First-principles data

(110)-stacked superlattice of perovskite-structured BaTiO3 and BaSnO3, 1 cation planes alternating with 1, at zero stress, P4mm space group, pseudo-cubic axes ordered a ≤ b | LDA (remark: not checked against measurements) | mean Ti polar displacement ⟨ua⟩: 0.000 Å | b component of the average Ti polar displacement: 0.000 Å | average polar shift of Ti in the c direction: 0.162 Å | P_ionic from formal oxidation states: 12.2 μC cm⁻²
perovskite cell of 8 PbTiO3 units with 4 of its titanium atoms replaced by zirconium, stress-free SQS, single configuration, sp. gr. Cc, pseudocubic c ≥ b ≥ a | PBEsol (remark: not checked against measurements; includes local shifts around the defects) | mean Ti polar displacement ⟨ua⟩: 0.110 Å | b component of the average Ti polar displacement: 0.193 Å | average polar shift of Ti in the c direction: 0.193 Å
perovskite CaTiO3:In,F (1 In_Ti + 1 F_O per 8 f.u.), lowest-energy configuration found, zero stress, space group P1, pseudocubic axes with a ≤ b ≤ c | PBEsol (remark: not checked against measurements; functionals disagree on how polar it is; includes local shifts around the defects) | mean Ti polar displacement ⟨ua⟩: 0.032 Å | b component of the average Ti polar displacement: 0.042 Å | average polar shift of Ti in the c direction: 0.052 Å
8-formula-unit perovskite BaTiO3 cell containing 1 Y in place of Ti and 1 H on interstitial sites, lowest-energy configuration found, zero stress, space group P1, pseudocubic axes with a ≤ b ≤ c | r2SCAN+rVV10 (remark: not checked against measurements; includes local shifts around the defects) | mean Ti polar displacement ⟨ua⟩: 0.012 Å | b component of the average Ti polar displacement: 0.102 Å | average polar shift of Ti in the c direction: 0.175 Å
anatase TiO2 co-doped with 1 In and 1 Sb on Ti sites per 16 formula units, space group P1, fully optimized lattice, most stable atomic arrangement found, axes referred to ideal anatase with a ≤ b | r2SCAN+rVV10 (remark: not checked against measurements; functionals disagree on whether it's polar; includes local shifts around the defects) | mean Ti polar displacement ⟨ua⟩: 0.005 Å | b component of the average Ti polar displacement: 0.003 Å | average polar shift of Ti in the c direction: 0.002 Å
rutile TiO2 with 1 Ga for Ti and 1 interstitial Li in 16 formula units, lowest arrangement found, stress-free, space group Cm, the ideal rutile cell's axes a ≤ b | r2SCAN+rVV10 (remark: not checked against measurements; the rutile cell can't hold a distortion that may lower it; undoped rutile TiO2 comes out much too soft; includes local shifts around the defects) | mean Ti polar displacement ⟨ua⟩: 0.005 Å | b component of the average Ti polar displacement: 0.001 Å | average polar shift of Ti in the c direction: 0.000 Å | P_ionic from formal oxidation states: 0.9 μC cm⁻²
anatase TiO2 co-doped with 1 Y and 1 V on Ti sites per 16 formula units, space group P1, fully optimized lattice, most stable atomic arrangement found, axes referred to ideal anatase with a ≤ b | LDA (remark: not checked against measurements; includes local shifts around the defects) | mean Ti polar displacement ⟨ua⟩: 0.008 Å | b component of the average Ti polar displacement: 0.004 Å | average polar shift of Ti in the c direction: 0.035 Å
perovskite SrTiO3:Nd,Al (6 Nd_Sr + 6 Al_Ti per 8 f.u.), one quasi-random cell, stress-free, space group Amm2, pseudocubic axes a ≤ b ≤ c | LDA (remark: not checked against measurements; omits the quantum motion that keeps real SrTiO3 non-polar; includes local shifts around the defects) | mean Ti polar displacement ⟨ua⟩: 0.000 Å | b component of the average Ti polar displacement: 0.016 Å | average polar shift of Ti in the c direction: 0.016 Å | P_ionic from formal oxidation states: 0.9 μC cm⁻²
perovskite SrTiO3:Ba,Zr (4 Ba_Sr + 4 Zr_Ti per 8 f.u.), space group P1, single quasi-random configuration, relaxed stress-free cell, referred to pseudocubic axes a ≤ b ≤ c | r2SCAN+rVV10 (remark: not checked against measurements; omits the quantum motion that keeps real SrTiO3 non-polar; includes local shifts around the defects) | mean Ti polar displacement ⟨ua⟩: 0.063 Å | b component of the average Ti polar displacement: 0.069 Å | average polar shift of Ti in the c direction: 0.116 Å
defective CaTiO3 in the perovskite structure with 1 O vacancy and 2 Ca-site Na per 8 f.u., lowest-energy configuration found, zero stress, space group P1, pseudocubic axes with a ≤ b ≤ c | LDA (remark: not checked against measurements; the perovskite cell's tilts and polarity may come from its cation order; includes local shifts around the defects) | mean Ti polar displacement ⟨ua⟩: 0.032 Å | b component of the average Ti polar displacement: 0.066 Å | average polar shift of Ti in the c direction: 0.009 Å
(La, Li) co-doped anatase TiO2 (1 La_Ti + 1 Li_i in 16 f.u.), space group P1, fully optimized lattice, most stable atomic arrangement found, axes referred to ideal anatase with a ≤ b | LDA (remark: not checked against measurements; includes local shifts around the defects) | mean Ti polar displacement ⟨ua⟩: 0.012 Å | b component of the average Ti polar displacement: 0.011 Å | average polar shift of Ti in the c direction: 0.002 Å
anatase TiO2 with 1 In for Ti and 1 interstitial H in 16 formula units, lowest arrangement found, stress-free, space group Pm, the ideal anatase cell's axes a ≤ b | r2SCAN+rVV10 (remark: not checked against measurements; includes local shifts around the defects) | mean Ti polar displacement ⟨ua⟩: 0.015 Å | b component of the average Ti polar displacement: 0.000 Å | average polar shift of Ti in the c direction: 0.001 Å
anatase-type TiO2 doped with 1 Ti-site Nd and 1 O-site F per 16 formula units, space group P1, fully optimized lattice, most stable atomic arrangement found, axes referred to ideal anatase with a ≤ b | r2SCAN+rVV10 (remark: not checked against measurements; includes local shifts around the defects) | mean Ti polar displacement ⟨ua⟩: 0.005 Å | b component of the average Ti polar displacement: 0.011 Å | average polar shift of Ti in the c direction: 0.023 Å
(Sc, Li) co-doped anatase TiO2 (1 Sc_Ti + 1 Li_i in 16 f.u.), Pmm2 symmetry, lowest in energy of the configurations tested, relaxed at zero stress, axes as in ideal anatase (a ≤ b) | LDA (remark: not checked against measurements; includes local shifts around the defects) | mean Ti polar displacement ⟨ua⟩: 0.000 Å | b component of the average Ti polar displacement: 0.000 Å | average polar shift of Ti in the c direction: 0.002 Å